Computed values

crystal & system & theory & remark & result \\
\hline
hydroxylated ($\bar{1}$11) face of monoclinic-phase HfO$_2$ bearing 2.3 terminal and 2.3 bridging OH groups per square nanometer & C atom (in C8H20HfN2; bonded to 2 H, N and C; one of 4 alike) of the adsorbed product of the step O-H* + O-Hf(NEt2)3* → (O)2Hf(NEt2)2* + HNEt2 (earlier: Hf(NEt2)4 binds at O-H and loses NEt2 as HNEt2), surface coverage 0.76 nm⁻² & PBEsol ΔSCF on r2SCAN+rVV10 geometries & not checked against measurements; the product may have lower forms & core-level C 1s binding-energy shift (relative to C bonded to 2 H, N and C in gaseous Hf(NEt2)4, a mean over 8 such atoms) -0.59 eV \\
α-cristobalite SiO$_2$ (101) with silanol number α$_{OH}$ = 4.9 nm⁻² (single silanols) & C atom (in a molecule with no bond to the surface; bonded to 3 H and C; one of 3 alike) of intact adsorbed Sb(OEt)3, surface coverage 0.61 nm⁻² & r2SCAN ΔSCF on r2SCAN+rVV10 geometries & not checked against measurements; less sure, as electrons probably drifted into a level that the hole pulls down & core-level C 1s binding-energy shift (relative to C bonded to 3 H and C in gaseous Sb(OEt)3) 0.02 eV; final-state (screening) part of the C 1s shift (relative to C bonded to 3 H and C in gaseous Sb(OEt)3) -0.54 eV \\
SiO$_2$ on a 4H-SiC(1$\bar{1}$00) substrate & C atom (bonded to 1 C at 1.29 Å and 2 Si at 1.84 to 1.86 Å; bonded to the added C; 0.7 Å into the amorphous SiO2 from the interface) at interstitial C (charge +2; 1.6 Å into the amorphous SiO2 from the interface) in a stack & PBEsol ΔSCF on HSE06 geometries & atoms' shifts narrowly missed their lab check; one small model of the interface; includes a wider rearrangement of the stack; atoms move off their sites & core-level C 1s binding-energy shift (relative to the same atom without the defect) 0.02 eV; initial-state part of the C 1s shift (relative to the same atom without the defect) -0.47 eV; final-state (screening) part of the C 1s shift (relative to the same atom without the defect) 0.49 eV \\
bare AlN(10$\bar{1}$0) surface & C atom (in C10H24N3W; bonded to N and 3 C; one of 2 alike) of reacted W(NtBu)2(NMe2)2 (split into C10H24N3W (on Al and N) and C2H6N (on Al)), surface coverage 0.59 nm⁻² & r2SCAN ΔSCF on r2SCAN+rVV10 geometries & not checked against measurements; other products may be lower & core-level C 1s binding-energy shift (relative to C bonded to N and 3 C in gaseous W(NtBu)2(NMe2)2) 0.26 eV; initial-state part of the C 1s shift (relative to C bonded to N and 3 C in gaseous W(NtBu)2(NMe2)2) 1.28 eV; final-state (screening) part of the C 1s shift (relative to C bonded to N and 3 C in gaseous W(NtBu)2(NMe2)2) -1.02 eV \\
hydroxylated monoclinic ZrO2(-111), with 4.5 bridging OH per nm² & C atom (bonded to H and 2 C; one of 5 alike) of intact adsorbed PhSH, coverage 0.75 per nm² & r2SCAN ΔSCF on r2SCAN+rVV10 geometries & not checked against measurements; at best metastable, as a reacted form is lower & core-level C 1s binding-energy shift (relative to C bonded to H and 2 C in gaseous PhSH, a mean over 5 such atoms) -0.60 eV; initial-state part of the C 1s shift (relative to C bonded to H and 2 C in gaseous PhSH, a mean over 5 such atoms) 0.50 eV; final-state (screening) part of the C 1s shift (relative to C bonded to H and 2 C in gaseous PhSH, a mean over 5 such atoms) -1.10 eV \\
Mo(110), with half a layer of O in threefold hollows (2×1) & C atom (in C13H17HfO; bonded to 3 H and C; 4.8 Å above the adsorbate-free surface's top heavy atom) of reacted Hf(MeCp)2Me(OMe) (split into C13H17HfO (on Mo and O) and CH3 (on Mo)), coverage 0.55 per nm² & RPBE ΔSCF on r2SCAN+rVV10 geometries & not checked against measurements; other products may be lower; the hole is probably overscreened in this small cell; a charge-transfer final state, so the main line may lie higher & core-level C 1s binding-energy shift (relative to C bonded to 3 H and C in gaseous Hf(MeCp)2Me(OMe), after adding the adsorbate-free surface's work function) 0.46 eV \\
β-Si$_3$N$_4$(0001) surface with 6.0 OH and 6.0 NH groups per nm² & C atom (in C8H25N4Ti; bonded to 3 H and N; one of 8 alike) of reacted Ti(NMe2)4 (turned into C8H25N4Ti (with H from the slab, on O)), surface coverage 0.67 nm⁻² & HSE06 ΔSCF on r2SCAN+rVV10 geometries & not checked against measurements; the surface is metastable, as it has a lower form; other products may be lower & core-level C 1s binding-energy shift (relative to C bonded to 3 H and N in gaseous Ti(NMe2)4, a mean over 8 such atoms) -0.07 eV \\
H–Si(100)(2×1) with one Si–H bond per dimer atom & C atom (in C6H14O3V; bonded to 3 H and C; one of 4 alike) of the adsorbed product of the step Si-H* + VO(OiPr)3 → Si-VO(OiPr)2* + iPrOH, surface coverage 0.85 nm⁻² & HSE06 ΔSCF on r2SCAN+rVV10 geometries & not checked against measurements; the product may have lower forms & core-level C 1s binding-energy shift (relative to C bonded to 3 H and C in gaseous VO(OiPr)3) -0.63 eV \\